formula	space group	system	theory	result
BaAuAs	No. 194	(10-10) facet, half a layer of Ba termination above AuAs	r2SCAN+rVV10	work function 1.90 eV
lithium hexafluorohafnate	No. 162	Li interstitial (Li_i)	r2SCAN with HSE06 band edges	E_ZPL (hole capture, initial charge 0) 9.02 eV; E_rel (h⁺ capture at q = 0) 0.97 eV; mean phonon energy of the q → q + 1 hole-capture transition with q = 0 66 meV; HR factor S, lower limit (h⁺ capture, charge state 0) 14.7; classical barrier ΔEb for non-radiative hole capture in the 0 charge state 16.67 eV; emission maximum assuming radiative hole capture by a center of charge 0 8.04 eV